- tetragonal titanium trialuminide (I4/mmm), Ti randomly substituted for Al, D022 structure, 12.0 per 100 lattice sites, or 16% of the Al sites: DFT-PBEsol density 3.64 g/cm³, volume change from the perfect crystal with as many sites (uncertain by 0.5 points or more) 1.6 %
- an O vacancy with added H near the interface of Al2O3 on GaN(0001), 0.8 Å into the amorphous Al2O3 from interface 1, the Ga face, (0001), of GaN against Al2O3: hybrid DFT (HSE06) (remark: one site in one model; shallow levels aren't counted; the passivant doesn't stay bonded at the defect; includes a wider rearrangement of the stack; its depth differs with its charge) stable charge with the Fermi level at the VBM of GaN 3 e, stable charge with the Fermi level at the CBM of GaN 1 e
- O vacancy in the vicinity of the a-InGaZnO₄/a-SiO₂ interface, 2.2 Å into the amorphous InGaZnO4 from interface 2, total charge +1, reaction: H in the O vacancy → the vacancy + H on a nearby anion: HISS + transition-state theory with a kT/h prefactor (remark: one path at one site in one model; the products have a lower arrangement; not checked against measurements) log10 of the zero-point-corrected reverse rate per second (at 125 °C) -0.7, log10 of the zero-point-corrected reverse rate per second (at 400 °C) 5.1
- amorphous InGaZnO_x (In/Ga/Zn molar ratio 2/2/1), O atom (bonded to 2 In, 1 Ga and 1 Zn at 1.91 to 2.37 Å), defect-free, quenched sample 2: LAK on r²SCAN geometries (remark: such values missed their lab check; a learned potential made the glass) quadrupole coupling C_Q of ¹⁷O 2.61 MHz
- the gas-phase dissociation HfF(NMe2) → Hf(NMe2) + F: B2GP-PLYP-D3(BJ)//ωB97X-D3(BJ) (remark: not checked against measurements) bond dissociation energy at 0 K 6.86 eV
- polar Pca2₁ Hf₀.₅Zr₀.₅O₂ containing Gd on 6.25% of cation sites together with compensating O-site vacancies on 1.56% of O sites, clamped to the polar phase's (111) plane at 0% biaxial strain, in its own lowest orientation, one quasi-random Hf15Zr15Gd2O63 cell: DFT-PBEsol (remark: not checked against measurements) shortest edge of the pseudocubic cell 5.056 Å, middle edge of the pseudocubic cell 5.094 Å, longest edge of the pseudocubic cell 5.253 Å
- free-standing (001) slab of polar orthorhombic (Pca21) HfO₂ with 6 cation layers, polar axis c, with 1 × (O replaced by N on the positive face and H⁺ added on the negative face) per 26 Å² cell: r²SCAN+rVV10 (remark: not checked against measurements) surface stress along the cell's 5.01 Å edge (positive if tensile) -0.08 N/m, surface stress perpendicular to the cell's 5.01 Å edge (positive if tensile) -2.15 N/m, magnitude of the shear surface stress along the cell's 5.01 Å edge 0.72 N/m
- the gas-phase dissociation Ta(O)Me⁺ → TaMe + O⁺: ωB97M-V//ωB97X-D3(BJ) (remark: not checked against measurements) dissociation energy at 0 K 14.23 eV
- iridium in place of an niobium atom in amorphous Ni₆₀Nb₄₀, mean over sites: PBEsol on r²SCAN geometries (remark: not checked against measurements; a learned potential made the glass; only 2 sites gave a value) substitution energy (against bulk Ir and bulk Nb) -0.42 eV
- gas-phase electron-impact dissociative ionization RuBr₂(CO) + e⁻ → CO⁺ + RuBr₂ + 2e⁻: CCSD(T)//ωB97X-D3(BJ) (remark: not checked against measurements) thermochemical threshold energy at 0 K 15.31 eV
- Ru at the Σ7 (321)[-111] symmetric tilt grain boundary in bcc Mo, substituting for Mo 2.0 Å from the boundary plane, one solute atom per 0.93 nm²: DFT (r2SCAN) (remark: this method missed its lab check) segregation energy from a substitutional site in bulk Mo (negative if bound) -0.47 eV
- otherwise H-covered Si(001)-2×1, band of the umbrella of SiH3 bonded to Ge (mixed with the umbrella of SiH3 bonded to Si; one mode per cell) at the reacting site after the step Si2H6(g) → SiH3* + SiH3* (at the two atoms of one dimer (bare Si and bare Ge)), 2.4 nm² cell: rev-vdW-DF2 (remark: not checked against measurements; the product may have lower forms) infrared intensity (per cell, field normal to the surface) 31 km/mol
- MnCp2 adsorbed on hydroxylated α-Al2O3(0001), with 15.3 bridging OH per nm², coverage 0.73 per nm², intact: ωB97M-V//r²SCAN+rVV10 (remark: not checked against measurements) adsorption energy (negative if bound) -0.81 eV
- amorphous InGaZnO_x (In/Ga/Zn molar ratio 3/1/2), O atom (bonded to 1 In, 1 Ga and 2 Zn at 1.88 to 2.38 Å), defect-free, quenched sample 7: r²SCAN with semicore states (remark: such values missed their lab check; a learned potential made the glass) quadrupole coupling C_Q of ¹⁷O 2.65 MHz
- substitutional Zn on Al sites at the (112)[1-10] symmetric tilt grain boundary of θ-phase CuAl₂, one solute atom per 0.83 nm²: DFT (r2SCAN) (remark: not checked against measurements) segregation energy from a substitutional site in bulk CuAl2 (negative if bound) (most stable site) -0.32 eV
- C segregated to the coincidence interface between Mo(110) and body-centered cubic Ta(110), one solute atom per 0.63 nm², matched at 9:8 surface cells, rotated by 19.5°, Ta strained by 1.1% and 1.1%: RPBE (remark: the same calculation in r2SCAN missed its lab check; an idealized interface, with no sites tried inside the Ta; an atom of the conductor has entered the other material) Rice-Wang change in the work of separation per solute atom (negative if embrittling) (solute on the Ta fracture surface) -1.40 eV